Simulation summary

With PBEsol+DMFT at 600 K, paramagnetic, we obtain for PtCoBa2O6 in P-3m1 (double counting: following, kelvin: 600) an E_g (DMFT, paramagnetic) of 0.3 eV, a largest persistent on-site moment along one axis in the paramagnetic DMFT solution of 1.0 μ_B and a max. local √⟨m_z²⟩ (DMFT) of 1.55 μ_B. With r²SCAN+rVV10, we obtain for CdInCl3 in Pm-3m an average volume per atom of 27.3 Å3/atom. Calculations on LiRaF3 in P4/nmm with r²SCAN0 yield a total magnetic moment per atom of 0.00 Bohr magnetons per atom. Calculations on HfRh2Be in Fm-3m with r²SCAN yield a calculated bandgap of 0.00 eV. With r²SCAN+U, we obtain for MnRbClF4 in P4/mmm a D_calc of 3.14 g/cm3 and an energy relative to competing phases of 171 meV atom⁻¹. Calculations on BiRuTcO6 in P-31c with r²SCAN yield a calculated minimum direct energy gap of 0.26 eV. With HSE06, we obtain for NaMo2F7 in Fm-3m a formation energy of -2.26 eV/atom. Calculations on Zr3S2Cl6 in P-3m1 with PBEsol yield a total magnetic moment per atom of 0.00 Bohr magnetons per atom. Calculations on K2TlFe3O6 in P1 with r²SCAN yield a total magnetic moment per atom of 0.00 Bohr magnetons per atom. With HSE06, we obtain for CsSn in C2/c a calculated bandgap of 1.48 eV. Calculations on Fe2Tl4Cs3F11 in I4/mmm with r²SCAN+U (remark: the magnetic order is undecided) yield a maximum atomic magnetic moment μ_max of 3.45 μ_B and a magnetisation μ_0M of 0.00 T. Calculations on Os2ThSiC in Cmcm with r²SCAN yield a total magnetic moment per atom of 0.00 Bohr magnetons per atom. With r²SCAN, we obtain for PdBe2 in Pnma a modulus of rigidity (G) of 68 GPa and a Young's modulus E of 179 GPa. Calculations on Sm3Fe4ThO12 in P1 with HSE06 yield a formation energy of -2.77 eV/atom. With r²SCAN+U+rVV10, we obtain for Mn2AsCl in P-3m1 a total magnetic moment per atom of 0.00 Bohr magnetons per atom. Calculations on Fe2ZrP2 in I4/mmm with r²SCAN yield a formation energy of -0.79 eV/atom.